DFT results

Within r2SCAN+rVV10, the reaction Si-C + H2S → Si-SH + H-C of one molecule with one Si-C bond in a-SiOCN (11 at.% H, Si40O40N18C10H14 supercell) (at one 1.88 Å bond picked as typical, with the attacked Si bonded to 2 O, 1 N and 1 C, and the leaving C to 4 Si at angles of 105°, 111° and 122° to the bond, with the molecule beside it, before it reacts) (remark: the glass is a bond-switching model) is found to have an attacked-Si Bader charge of 3.06 e, a partial charge (Bader) on the leaving C of -2.73 e, a Bader charge on the S atom of the molecule of 0.09 e and a Bader effective charge of the H atom that undergoes transfer of -0.03 e.